We ran r2SCAN meta-GGA on Ba2VN3 (space group Cmce) (for T = 600 K) and found that its lattice thermal conductivity (a) is 1.8 W/(m K), its lattice thermal conductivity (b) is 0.84 W/(m K) and its lattice thermal conductivity (c) is 1.1 W/(m K).